First-principles data

formula  system  method  remark  result
a-HfO2 slab with 6.7 surface OH per nm²  tetrakis(ethylmethylamido)hafnium adsorbed on a full inhibitor layer of ethanol (bound by EtOH + OH* → C2H5O* + H2O; 5.9 per nm²), less one molecule per cell,, 1.19 nm² cell  transition-state theory on rev-vdW-DF2//r2SCAN+rVV10  not checked against measurements; crowded by its periodic images; one patch of a glass that a learned potential made; with estimated vibrations  lg(k_des/s⁻¹), molecular desorption, T = 150 °C 11.6
TiN(111), with a full layer of O in the places of the next N, and H on one O in three, carrying the product of O-H* + MoOCl4 → O-MoOCl3* + HCl  H2 adsorbed, 0.93 nm² cell  transition-state theory on rev-vdW-DF2//r2SCAN+rVV10  not checked against measurements; the precursor's own reaction is doubtful  lg(k_des/s⁻¹), molecular desorption, T = 150 °C 12.8; lg(k_des/s⁻¹), molecular desorption, T = 250 °C 12.8; lg(k_des/s⁻¹), molecular desorption, T = 350 °C 12.8; lg(k_des/s⁻¹), molecular desorption, T = 450 °C 12.7